Computed values

compound, theory, remark, "site-to-site standard deviation of the minimum single-hop vacancy migration barrier, q = +2 [eV]"
O vacancy in amorphous Ga–Sn–Zn–O with a cation ratio Ga:Sn:Zn of 1:2:4, DFT (r2SCAN), a learned potential made the glass; not checked against measurements, 0.36
V_O in amorphous In-Ge-O (In:Ge = 5:1 at. ratio), DD-PBE0, a learned potential made the glass; not checked against measurements, 0.32